According to r²SCAN, the (11-20) facet of NaMn(CN)3 (R-3, #148) (terminated by N (out of CN2) over C, N, CN (out of CN2), C, Na2Mn2, C and CN2) has a direction-averaged surface stress (tensile positive) of 0.3 N/m.

According to r²SCAN, the (10-12) surface of BiFeIrO6 (P-31c) (ending in O over O, O and O) has a direction-averaged surface stress (tensile positive) of 0.6 N/m.

At the r²SCAN level, the (100) facet of RuSn2 (I4/mcm, #140) (terminated by Sn over Ru) shows a direction-averaged surface stress (tensile positive) of 0.1 N/m.

At the r²SCAN level, the (001) facet of Ba3In2O6 (I4/mmm, #139) (terminated by O over Ba) shows a direction-averaged surface stress (tensile positive) of 1.5 N/m.